amorphous As2Se3, reaction As-Se + H2 → As-H + H-Se of one molecule with one As-Se bond, at one 2.67 Å bond picked for a low transition state, with the attacked As bonded to 3 Se, and the leaving Se to 2 As at an angle of 108° to the bond by r²SCAN on r²SCAN+rVV10 geometries (remark: not checked against measurements; a learned potential made the glass) → energy of the pre-reaction complex relative to the gas-phase molecule and the bare glass 0.39 eV